Calculated properties

- tetragonal HgNi2Sc3 (space group No. 123): hybrid DFT (HSE06) volume 18 Å³ per atom
- tetragonal SnNi2MnN (space group No. 123): HSEsol volume 12 Å³ per atom